Calculated properties

1. orthorhombic silver tetrathiophosphate (Pmn21, orthorhombic), Pd on the Ag site (Pd(Ag)): r²SCAN, against HSE06's band edges donor ionisation energy (E_C − E_D) 1.75 eV, deepest defect energy level (above the VBM or below the CBM, whichever is closer) 0.95 eV, dopant acceptor ionization energy E_A − E_V 1.29 eV
2. orthorhombic Zn2AlO2N (Cmc21, orthorhombic), Cu on the Al site (Cu(Al)): r²SCAN, against HSE06's band edges donor ionisation energy (E_C − E_D) 2.24 eV, acceptor level above the VBM 2.15 eV, deepest defect energy level (above the VBM or below the CBM, whichever is closer) 1.16 eV